compound & space group & system & method & remark & total energy with respect to the C2/m configuration with 50% unlike-atom pairs [meV/atom] \\
\hline
monoclinic Ta$_{2}$Nb$_{4}$C$_{3}$ & C2/m & C2/m order with 39% unlike pairs & MACE-MPA-0 (machine-learned potential) & - & 3.903 \\
monoclinic Ti$_{2}$NbN$_{3}$ & C2/m & C2/m order with 44% unlike pairs & rev-vdW-DF2 & doubtful: it includes the strain energy of another functional's geometry & -7.155 \\
In5Al3N8 & C2/m & C2/m order with 58% unlike pairs & GGA-PBEsol & - & 26.10 \\
monoclinic Pt$_{3}$S$_{2}$Se$_{4}$ & Cm & - & r2SCAN+rVV10 & doubtful: it includes the strain energy of another functional's geometry & 1.695 \\